Computed values

Crystal  Space group  System  Functional  Remark  Result  expt.
HgZnSSe  Pm  neutral S-on-Se antisite (next to 3 Hg and 1 Zn), 32-atom cell, from the pure elements  PET-OMAD-S (machine-learned potential)  -  formation energy -0.16 eV  -
cubic LiCl (lithium chloride)  #216  -  HSE06 hybrid DFT  -  E_f -1.96 eV per atom  LiCl (Fm-3m): formation enthalpy -408.6 kJ/mol, or -2.117 eV/atom (298 K)
(110)-oriented tetragonal CuPd2Ta surface  #123  8.0 Å film  GGA-PBEsol  doubtful  N(E) within ~0.2 eV of EF 0.757 states/eV per atom  -
hexagonal Y2MgN  #194  Vac_Mg^{×} defect, 32-atom cell, from the pure elements  GGA-PBEsol  -  formation energy 1.32 eV  -
Ruddlesden–Popper Ti2Sr3O7  #139  Hf_Sr defect (9-fold site), 16.7% Hf  r2SCAN+D3(BJ)  doubtful: the moment doesn't fit the electron count, so bands are partly filled on this k-mesh  net spin magnetic moment per cell 1.875 μ_B; largest on-site spin moment 0.496 μ_B  -
monoclinic KAsF6 (potassium hexafluoroarsenate)  #12  (010)-oriented surface, 15.4 Å film  HSE06 hybrid DFT  -  theoretical bandgap 8.30 eV  -
trigonal Ce2O2S  #164  -  vdW-DF2  -  N(E) within ~0.2 eV of EF 1.830 states/eV per atom; spin polarization around the Fermi energy 92.45 %; largest on-site spin moment 0.889 μ_B  -
Nb3Ir  Pm-3n  Pb substituting for Nb, 1 in 24  r2SCAN+SOC  -  N(E) within ~0.4 eV of EF 0.657 states/eV per atom  -
Zr3Co4Ge4  C2/m  Zn substituting for Co, 1 in 12  AM05  doubtful: it includes the strain energy of another functional's geometry  energy of substitution 0.48 eV  -
(010)-oriented orthorhombic ZnBeS2 surface  #26  6.3 Å film  mTASK  -  ionization potential (IP) 6.26 eV  -
cubic InNiCoZr  #216  -  PBEsol+DMFT  -  max. long-lived d moment (PM state) 0.763 μ_B; largest instantaneous d-shell magnetic moment 1.535 μ_B; quasiparticle mass enhancement 1/Z 2.139  -
(110)-oriented tetragonal Ti4HfC2N3 surface  #107  8.6 Å film  r2SCAN meta-GGA  -  specific surface energy 1.52 J m⁻²  -